At the PBE level, NaCuClI (space group R3m) (at 2 GPa) shows a static dielectric constant ε0 of 8.2.
According to PBEsol, Mg2TiGeO6 (space group No. 146) has a static dielectric constant ε0 of 15.2.
At the PBE level, Ga2PAs (space group P3m1) (remark: doubtful) shows a static dielectric constant ε0 of 14.3.
At the PBEsol level, Mg4Se3Te (space group No. 156) ([1-100] axis strained uniaxially by -0.8%) shows a static dielectric constant ε0 of 7.6.
At the PBEsol level, Ba2ZrPbO6 (space group No. 225) shows a static dielectric constant ε0 of 48.9.
According to PBE, half-Heusler lithium zinc phosphide (+2% (001) biaxial strain) (remark: doubtful) has a static dielectric constant ε0 of 17.2. Experimentally, unstrained LiZnP (zincblende, F-43m) has a static permittivity of 9.6.
At the PBEsol level, Pb2ZrGeO6 (space group No. 38) (-3.6% biaxial strain in (100), no Poisson relaxation) shows a static dielectric constant ε0 of 112.0.
According to PBEsol, cubic perovskite rubidium trifluorozincate (space group No. 221) has a static dielectric constant ε0 of 8.2.